Task: estimate the B3PW91 result for Zn3S2Se (P63mc) (at 4 GPa).
Answer: calculated band-gap energy 3.37 eV

Task: estimate the r²SCAN result for monoclinic LiLa2RuO6 (C2/m, #12) (ε_biax = -2.4% in the (001) plane).
Answer: net magnetization 0.30 Bohr magnetons per atom

Q: What does PET-OMAD-S (machine-learned potential) give for Mg4InSe5 (I4/mmm)?
A: The cell volume per atom is 21.2 Å3/atom.

Q: What does r2SCAN+rVV10 give for InGa3P4 (P3m1) (-2% biaxial strain in the (10-10) plane)?
A: The cell volume per atom is 20.8 Å3/atom.

Q: What does PBEsol give for AlSb (Cmcm)?
A: The D_calc is 5.373 g/cm^3, the average nearest-neighbour interatomic distance is 2.804 Å, the unit cell dimension a is 5.609 Å, the cell length b is 6.316 Å, the c is 5.189 Å and the shortest interatomic distance involving Al is 2.804 Å.
In experiments on AlSb (F-43m), the density is 4218 kg/m³ (298 K).

Task: estimate the r²SCAN result for monoclinic MnCoPt2Ni2 (P2/m, #10).
Answer: bulk modulus 193 GPa

Task: estimate the MACE-MPA-0 (machine-learned potential) result for Y2V2O7 (Fd-3m) (at 4.5 GPa).
Answer: cell volume per atom 11.6 Å3/atom

Task: estimate the GW (G0W0@r2SCAN) result for Rb2LiMnH6 (P-3m1).
Answer: calculated band-gap energy 2.51 eV

Q: What does mBEEF give for tetragonal vanadyl molybdate (P4/n, #85) (remark: doubtful)?
A: The net magnetization is 0.14 Bohr magnetons per atom.

Q: What does rSCAN give for tetragonal PtTiGeSi (P4mm, #99)?
A: The calculated band-gap energy is 0.00 eV.

Task: estimate the EAM (force field) result for TaWMo3 (Cm) (-3.6% biaxial strain in the (001) plane).
Answer: strain energy E_s 59.16 meV per atom and mean in-plane stress (negative in compression) -16.52 GPa

Q: What does r²SCAN give for monoclinic BaPbHgO2Cl2 (Cm, #8) (in the BaPbHgO2Br2 lattice) (remark: doubtful)?
A: The harmonic average of the effective mass of holes over crystal directions is 2.471 m_e.